Computed values

- Mg3Cu2Pb2P4 in P-3m1, no. 164: PBEsol density of states N(E) averaged over approximately E_F ± 0.4 eV 0.174 states/eV per atom
- Sn3Cd4SeTe6 in C2/m, on the lattice of Sn3Ge4SeTe6: PBEsol density of states N(E) averaged over approximately E_F ± 0.4 eV 0.204 states/eV per atom
- Sc3As2Se in P63/mmc, no. 194: r²SCAN density of states N(E) averaged over approximately E_F ± 0.4 eV 0.316 states/eV per atom
- cubic scandium dodecaboride, at 1.5 GPa: PBEsol density of states N(E) averaged over approximately E_F ± 0.4 eV 0.080 states/eV per atom